rev-vdW-DF2 gives the reaction SiH3Cl* → SiH2Cl* + H* on Si-terminated IrSi(011) (axes b < a < c) precovered with 2.5 CH2CHCH2 per nm² (surface cell area 1.57 nm²) (remark: the layer rearranges into a higher form than its reference, and a lower one may exist; DFT didn't follow the whole path) a stretched Si-H bond length in the TS geometry (bond breaking) of 1.56 Å, an absolute value of the transition-state imaginary frequency, frozen slab of 66 1/cm, a net QTAIM charge on the adsorbate in the transition state of 0.01 e and a ZPE correction to E_a,fwd of -0.01 eV.
rev-vdW-DF2 predicts that SiH₄* → SiH₃* + H* on the Si-terminated tetragonal WSi₂(112) surface with 4.0 N(CH₃)₂/nm² preadsorbed (surface cell area 1.24 nm²) has a stretched Si-H bond length in the TS geometry (bond breaking) of 1.81 Å, an absolute value of the transition-state imaginary frequency, frozen slab of 292 1/cm, a net QTAIM charge on the adsorbate in the transition state of -0.43 e and a ZPE correction to E_a,fwd of -0.04 eV.
rev-vdW-DF2 gives the decomposition of surface-bound SiH₂I₂ to surface-bound SiHI₂ and H on Si-terminated MnP-type RhSi(011) (b < a < c) bearing a F precoverage of 10.1 per nm² (surface cell area 1.58 nm²) (remark: the layer has a lower arrangement that the search missed; the barrier may be too high, as the path starts above the reactants' lowest state; the surface itself rearranges; counts from the reactant's rearranged layer; the top may be too high, as its layer is in a higher form than the reactant's; may include a further rebuilding of the surface) a stretched Si-H bond length in the TS geometry (bond breaking) of 1.61 Å, an absolute value of the transition-state imaginary frequency, frozen slab of 32 1/cm, a net QTAIM charge on the adsorbate in the transition state of 0.42 e and a ZPE correction to E_a,fwd of -0.07 eV.
rev-vdW-DF2 gives the decomposition of surface-bound SiHF₂ to surface-bound SiF₂ and H on Si-terminated ZrSi₂(021) (c < a < b) a stretched Si-H bond length in the TS geometry (bond breaking) of 2.13 Å, an absolute value of the transition-state imaginary frequency, frozen slab of 630 1/cm, a net QTAIM charge on the adsorbate in the transition state of -0.61 e and a ZPE correction to E_a,fwd of -0.11 eV.
rev-vdW-DF2 predicts that the transfer of one hydrogen atom from SiHCl₃* to the surface, leaving SiCl₃*, on Co/Si-terminated CoSi(100) with Si preadsorbed at an areal density of 13.7 nm⁻² (surface cell area 1.17 nm²) has a stretched Si-H bond length in the TS geometry (bond breaking) of 1.78 Å, an absolute value of the transition-state imaginary frequency, frozen slab of 356 1/cm, a net QTAIM charge on the adsorbate in the transition state of -0.55 e and a ZPE correction to E_a,fwd of -0.13 eV.